Calculated properties

Q: What does r²SCAN give for intermetallic Ta<sub>5</sub>Mo<sub>4</sub>Pd (No. 123)?
A: The states at Fermi level with spin-orbit coupling is 0.62 per eV per atom.

Q: What does r²SCAN give for intermetallic Nb<sub>2</sub>WGa<sub>2</sub> (No. 127)?
A: The electrons per atom (filled shells, Nb 4d) is 4.3, the band centre from the Fermi level (filled shells, Nb 4d) is -2.58 eV, the electrons per atom (filled shells, W 5d) is 4.9, the band centre from the Fermi level (filled shells, W 5d) is -2.32 eV, the electrons per atom (filled shells, Ga 4s) is 1.0 and the band centre from the Fermi level (filled shells, Ga 4s) is -7.73 eV.